Simulation summary

| compound | symmetry | system | functional | result |
|---|---|---|---|---|
| BaMgB2O5 | C2, #5 | - | GGA-PBEsol | elastic Debye temperature 372.8 K |
| CdZn3S2Se2 | Amm2, #38 | lattice fixed to that of MgZn3S2Se2 | PBEsol+D3(BJ) | calculated band gap 1.1 eV |